Computed values

Task: estimate the OFR2 result for NbWAu2 (Pmmm, no. 47).
Answer: mean atomic volume 16.5 Å³/atom

Q: What does PET-MAD-S 1.6+D3(BJ) (machine-learned potential) give for HgZnSe2 (P-4m2, no. 115) (remark: without LO-TO splitting)?
A: The highest-frequency Γ mode without LO–TO splitting is 208 cm⁻¹.